Within ωB97M-V/SMD//B3LYP-D4, attack of H₂O₂ on the oxidized germanium nitride surface model GeF₃-NH₂ in water that cleaves Ge–N and leaves O–O intact (3 added explicit waters, c(etchant) = 1 mol/L, associative path instead of the lowest path located) (remark: this method missed its lab check; rough, as a constrained structure stands in for a saddle; a structure keeps a stray imaginary mode) is found to have a Gibbs energy barrier at 25 °C (largest rise from the reactants or any minimum reached first) of 85.3 kJ/mol.

Within PBE0-D3(BJ)/SMD//B3LYP-D4, the H₂PO₄⁻ pathway for Si–N cleavage of the SiO_xN_y model cluster Si(OSiH₃)₃-NHSiH₃ in water (3 added explicit waters, c(etchant) = 1 mol/L, along the associative path) (remark: this method missed its lab check; ωB97M-V's Si-N barriers are far below those from measured etch rates) is found to have a Gibbs energy barrier at 25 °C (largest rise from the reactants or any minimum reached first) of 59.0 kJ/mol and a log10 of the Eyring rate per bond in s⁻¹ (25 °C, 1 mol/L of etchant) of 2.5.

Within ωB97M-V/C-PCM//B3LYP-D4, HF₂⁻-induced splitting of In(OH)F(H₂O)-OIn(OH)₂(H₂O) (In₂O₃ model cluster) at its In–O bond under aqueous conditions (with 3 extra explicit water molecules and 1 M etchant, route where the new group first attaches to the metal) (remark: this method missed its lab check; the metal has fewer neighbors than in many solids, so may react far more easily than its film; the metal may hold too few waters; ωB97M-V's barriers on metals are below measured ones; forms with a further bridge, which can be much lower, were left out) is found to have a Gibbs energy barrier at 25 °C (largest rise from the reactants or any minimum reached first) of 48.7 kJ/mol and a log10 of the Eyring rate per bond in s⁻¹ (25 °C, 1 mol/L of etchant) of 4.3.

Si–Si bond breaking by HF attack on Si(SiH₃)(OH)₂-SiH₃ in water (cluster model for Si) (microsolvated with 1 extra H2O, 1 mol·L⁻¹ etchant, associative (via adduct)) was studied in LC-ωPBE-D3(BJ)/SMD//B3LYP-D4 (remark: this method missed its lab check), where its Gibbs energy barrier at 25 °C (largest rise from the reactants or any minimum reached first) equals 108.0 kJ/mol and its log10 of the Eyring rate per bond in s⁻¹ (25 °C, 1 mol/L of etchant) equals -6.1.

Within LC-ωPBE-D3(BJ)/SMD//B3LYP-D4, the aqueous oxidation of the Si-H bond of Si(OH)-H on an edge of a ten-atom cage cut from silicon and capped with H, as on a (100) face (a cluster model of silicon) by peracetic acid with HF (3 additional explicit solvent waters, etchant standard state 1 mol/L, etchant pieces together from the start, non-lowest alternative, single-step oxidation) (remark: this method missed its lab check) is found to have a Gibbs energy barrier at 25 °C (largest rise from the reactants or any minimum reached first) of 137.9 kJ/mol.

NH₃-assisted hydrolysis of the Si–N bond in the silicon oxynitride cluster model Si(OSiH₃)₂(NH₂)-NHSiH₃ in aqueous solution (3 added explicit waters, c(etchant) = 1 mol/L, along the associative path) was studied in ωB97M-V/C-PCM//B3LYP-D4 (remark: this method missed its lab check; probably overstates the barrier, as another protonated group would leave first; ωB97M-V's Si-N barriers are far below those from measured etch rates), where its Gibbs energy barrier at 25 °C (largest rise from the reactants or any minimum reached first) equals 63.0 kJ/mol and its log10 of the Eyring rate per bond in s⁻¹ (25 °C, 1 mol/L of etchant) equals 1.8.

Within DLPNO-CCSD(T)/CBS//B3LYP-D4 plus ωB97M-V/SMD solvation, Si–Si bond rupture by HF in an aqueous medium for silicon modeled as SiH₃-SiH₃ (6 added explicit waters, c(etchant) = 1 mol/L, along the associative path) (remark: this method missed its lab check) is found to have a Gibbs energy barrier at 25 °C (largest rise from the reactants or any minimum reached first) of 103.9 kJ/mol and a log10 of the Eyring rate per bond in s⁻¹ (25 °C, 1 mol/L of etchant) of -5.4.

Within PBE0-D3(BJ)/SMD//B3LYP-D4, HF₂⁻-induced cleavage of the Si-C bond of SiF₃-C₂H₅ in water (cluster model of an as-deposited or plasma-treated low-k film) (3 added explicit waters, c(etchant) = 1 mol/L, associative path instead of the lowest path located) (remark: this method missed its lab check) is found to have a Gibbs energy barrier at 25 °C (largest rise from the reactants or any minimum reached first) of 125.9 kJ/mol.

Ge–O bond cleavage of the Ge(GeH₃)₃–OGeH₃ cluster (native GeOx model) by H₃PO₄ in water (3 added explicit waters, c(etchant) = 1 mol/L, along the associative path) was studied in LC-ωPBE-D3(BJ)/SMD//B3LYP-D4 (remark: this method missed its lab check), where its Gibbs energy barrier at 25 °C (largest rise from the reactants or any minimum reached first) equals 52.8 kJ/mol and its log10 of the Eyring rate per bond in s⁻¹ (25 °C, 1 mol/L of etchant) equals 3.5.

the Si etch reaction in which HF₂⁻(aq) accompanied by NH₄⁺(aq) cleaves the Si-Si bond of the model cluster SiHF₂-SiH₃ (3 more waters included explicitly, 1 mol dm⁻³ etchant with its components already associated, proceeds associatively) was studied in LC-ωPBE-D3(BJ)/SMD//B3LYP-D4 (remark: this method missed its lab check), where its Gibbs energy barrier at 25 °C (largest rise from the reactants or any minimum reached first) equals 81.1 kJ/mol and its log10 of the Eyring rate per bond in s⁻¹ (25 °C, 1 mol/L of preassociated etchant) equals -1.4.

Within r2SCAN-D4/SMD//B3LYP-D4, aqueous Nb–N bond scission via acid hydrolysis with H₃O⁺ in a NbO(OH)₂-NHNbO(OH)₂ cluster representing the oxidized surface of niobium nitride (extra explicit H2O: 3, etchant: 1 mol/L, reaction type: hydrolysis) (remark: this method missed its lab check; the metal has fewer neighbors than in many solids, so may react far more easily than its film; the metal may hold too few waters; ωB97M-V's barriers on metals are below measured ones; forms with a further bridge, which can be much lower, were left out) is found to have a Gibbs energy barrier at 25 °C (largest rise from the reactants or any minimum reached first) of 25.1 kJ/mol and a log10 of the Eyring rate per bond in s⁻¹ (25 °C, 1 mol/L of etchant) of 8.4.

the aqueous cleavage of the Si-N bond of Si(OSi(OH)3)(OH)2-NHSiH3 (a cluster model of nitride with silica on it) by H3PO4 with H3O⁺ (3 more waters included explicitly, 1 mol dm⁻³ etchant with its components already associated, proceeds associatively) was studied in PBE0-D3(BJ)/SMD//B3LYP-D4 (remark: this method missed its lab check; ωB97M-V's Si-N barriers are far below those from measured etch rates), where its Gibbs energy barrier at 25 °C (largest rise from the reactants or any minimum reached first) equals 21.4 kJ/mol and its log10 of the Eyring rate per bond in s⁻¹ (25 °C, 1 mol/L of preassociated etchant) equals 9.0.